Q: What does r²SCAN+rVV10 give for As4Cd2Sn (Pnma, #62)?
A: The avg. Bader charge (Cd) is 0.57 e, the avg. Bader charge (Sn) is 0.75 e and the avg. Bader charge (As) is -0.47 e.